First-principles data

When tetragonal Cu2 S4 Ti1 Zn1 (I-4, #82) is calculated with r2SCAN+rVV10, the lowest optical phonon frequency ω_opt(Γ) is 76 cm-1 and the wavenumber of the highest vibrational mode at the Brillouin zone center with TO–LO splitting is 443 cm-1.
We ran G₀W₀@r2SCAN (with r2SCAN's spin-orbit coupling added) on scheelite-type CaWO4 and found that its theoretical minimum direct band gap (G0W0+SOC) is 6.46 eV and its theoretical energy difference between the lowest direct and fundamental quasiparticle gaps (G₀W₀ including spin–orbit coupling) is 0.00 eV.